Computed values

## TaAl3 (tantalum trialuminide) [I4/mmm], D0_22, constant P = −2 GPa, tension ∥ [001], other stress components relaxed, stress and strain relative to the hydrostatic reference
DFT-r2SCAN results
remark: past the first instability in r2SCAN
strain enthalpy (at 30% tensile strain): 667.5 meV/atom